formula	case	functional	R(In-P) in the transition-state geometry, new bond [angstrom]	R(In-H) in the transition-state geometry, new bond [angstrom]	TS bond length of the P–H bond that is cleaved [angstrom]	lower bound on the TS imaginary frequency [cm^-1]
H-covered InP(001)-2×2	reaction InCH3(g) + H* → InH(CH3)* (insertion in a surface bond) at a surface P atom, one H on each dimer, 1.39 nm² cell	r2SCAN+rVV10	3.40	1.82	1.96	634